Calculations on the activated complex for oxygen diffusion into the (210) face of TiSi terminated by silicon and titanium (axes b < c < a, 1.0 O atoms/nm², between its most stable site on the surface and that up to 2.15 Å deep) with rev-vdW-DF2 yield a height of O above the clean surface's top atoms of -0.56 Å, a distance from O to the nearest Si of 1.67 Å, a distance from O to the nearest Ti of 1.92 Å and a Bader charge of O of -1.49 e.